DFT results

1. MoTa3, (001) thin film, roughly 11 Å in thickness, corresponding to a {332} face of the cubic parent: PBEsol average DOS within approximately ±0.2 eV of the Fermi level 0.907 states/eV per atom
2. LuAuSi in P-6m2, (11-20) surface, 8.5 Å film: PBEsol average DOS within approximately ±0.2 eV of the Fermi level 0.565 states/eV per atom
3. (001)-oriented Al2La8Ge surface in C2/m, monoclinic, 20.1 Å thin film: r²SCAN+SOC average DOS within approximately ±0.2 eV of the Fermi level 0.910 states/eV per atom
4. (001)-oriented AlAg2 surface in C2/c, monoclinic, 9.2 Å thin film: MGGAC average DOS within approximately ±0.2 eV of the Fermi level 0.346 states/eV per atom